{"compound": "HfZrBi(001) slab", "space_group": "Pnma, no. 62", "system": "14.2 Å slab", "method": "DFT (r2SCAN)", "DOS within ~0.2 eV of EF [states/eV per atom]": 0.868}